Computed values

Within PBEsol, Al_Zn (6-fold site) in Zn2VO4 in Imma (1 out of 8) is found to have an average DOS within approximately ±0.4 eV of the Fermi level of 0.366 states/eV per atom, an electron spin polarization in an energy window around E_F of 90.31 %, a total spin moment per cell of 4.998 μB and a max. atomic spin moment m_s of 1.004 μB.
B2 ScRu was studied in r2SCAN, where its average DOS within approximately ±0.4 eV of the Fermi level equals 0.863 states/eV per atom.
Within r2SCAN+rVV10, neutral Al_i in CoAl2 in P4/mmm (24 atoms/cell) is found to have an average DOS within approximately ±0.4 eV of the Fermi level of 0.460 states/eV per atom.
Al_C in Sn2Si5C in Pm (1 out of 4) was studied in HSEsol, where its average DOS within approximately ±0.4 eV of the Fermi level equals 0.122 states/eV per atom.